Computed values

Mg2VN3 (Cmc21) by r²SCAN+rVV10 => bulk elastic modulus 135 GPa
Ba₃V₄O₁₃ (C2/c, #15) by r2SCAN => bulk elastic modulus 45 GPa
Cs₂Bi₂ZnS₅ (Pnma, #62) by r²SCAN+rVV10 => bulk elastic modulus 35 GPa
NaLiZnSe₂ (P3m1, #156) by r2SCAN => bulk elastic modulus 37 GPa
Sb2S (P-3m1) by r²SCAN+D4 => bulk elastic modulus 33 GPa
Y3InO6 (R-3) by r2SCAN => bulk elastic modulus 153 GPa
Cu₂NiO₂ (C2/c, #15) by r²SCAN+U => bulk elastic modulus 82 GPa
Ca₃Fe₂Re₂O₁₂ (P1, #1) by r2SCAN => bulk elastic modulus 154 GPa
PrMn₂Si₂ (I4/mmm, #139) by r2SCAN => bulk elastic modulus 90 GPa
perovskite MnVO₃ by r2SCAN => bulk elastic modulus 213 GPa
WOsB₂ (Amm2, #38) by r2SCAN => bulk elastic modulus 364 GPa
sodalite-type tetracalcium trialuminate by r²SCAN+U => bulk elastic modulus 101 GPa